fluorinated ZnO(10-10) (wurtzite) with F at 11.9 per nm², F atom (in F5Mo; bonded to Mo, and to Zn of the surface; F-Mo 2.09 Å, F-surface Zn 1.91 Å) of reacted MoF6 (split into F5MoO (with O from the slab, on Zn) and F (on Zn)), surface coverage 0.75 nm⁻² by HSE06 ΔSCF on r2SCAN+rVV10 geometries (remark: its lab check passed, but had no case like this; the surface is metastable, as it has a lower form; other products may be lower) → F 1s binding energy (referenced to the vacuum level of the adsorbate-free surface, calibrated to one measured line) 691.51 eV
diffusion of the O self-interstitial along the (100) twin boundary in monoclinic HfO2, in the -2 charge state by HSE06 hybrid DFT (remark: the same calculation in r2SCAN missed its lab check; no finite-size charge correction) → activation energy for migration along [010] 0.62 eV, activation energy for migration along [001] 0.22 eV, excess migration barrier over bulk for the easiest direction -0.02 eV
a single Pd adatom at a B step (with a triangular microfacet) of Al(111) by transition-state theory on r2SCAN+rVV10 (remark: this method missed its lab check on barriers; the adatom is metastable, as it's lower once it enters or rearranges the surface) → hop frequency per pathway for crossing the descending step at 25 °C 28 s⁻¹, hop frequency per pathway for crossing the descending step at 100 °C 4400 s⁻¹, hop frequency per pathway for crossing the descending step at 250 °C 1.4e+06 s⁻¹, hop frequency per pathway for crossing the descending step at 400 °C 3.5e+07 s⁻¹
H_i point defect near the interface of a-Al2O3 on a-SiO2, depth of 4.7 Å in amorphous SiO2 from interface 1, 1 O neighbor(s) in charge state +1, 1 Si neighbor(s) in charge state -1 by HSE06 hybrid DFT (remark: one site in one model) → net spin magnetic moment in charge state +1 0.00 μB, d_min of the H atom (bond to O, q = +1) 0.967 angstrom, intrinsic atomic orbital (IAO) partial charge of H in charge state +1 0.41 e